Computed values

ScAuGe in P6_3mc was studied in r2SCAN, where its mass density equals 9.33 g/cm3, its formation energy ΔE_cp relative to the most competing phases equals -51 meV atom⁻¹, its cohesive energy per atom equals 4.56 eV atom⁻¹ and its electronic density of states at the Fermi level N(E_F) equals 0.14 per eV per atom.

Within r2SCAN, Sc2Au3 in I4/mmm is found to have a mass density of 12.04 g/cm3, a formation energy ΔE_cp relative to the most competing phases of 10 meV atom⁻¹, a cohesive energy per atom of 4.52 eV atom⁻¹ and an electronic density of states at the Fermi level N(E_F) of 0.45 per eV per atom.

BaTa2O6 in P-31m was studied in r2SCAN, where its mass density equals 7.01 g/cm3, its formation energy ΔE_cp relative to the most competing phases equals 16 meV atom⁻¹ and its cohesive energy per atom equals 7.12 eV atom⁻¹. Measurements on BaTa2O6 (hexagonal, P6/mmm) find a density of 7.65 g/cm³ (experimental density).

zinc-blende GaAs in F-43m was studied in r2SCAN, where its mass density equals 5.28 g/cm3, its formation energy ΔE_cp relative to the most competing phases equals -454 meV atom⁻¹ and its cohesive energy per atom equals 3.31 eV atom⁻¹. As measured, it has a density of 5.32 g/cm³ (cubic, 298 K) and a cohesive energy of 3.34 eV per atom (zincblende).